Calculated properties

RhNa<sub>9</sub>Si<sub>6</sub>O<sub>18</sub> in R3c, rhombohedral was studied in r2SCAN+rVV10, where its atomic volume equals 11.4 Å^3/atom.

Within r2SCANh, MgGa(CN<sub>2</sub>)<sub>2</sub>(OH) in Cc, monoclinic is found to have a calculated minimum direct band gap of 4.64 eV, a calculated SOC-corrected band gap of 4.59 eV, a D<sub>calc</sub> of 3.05 g/cm³ and an energy relative to competing phases of 133 meV per atom.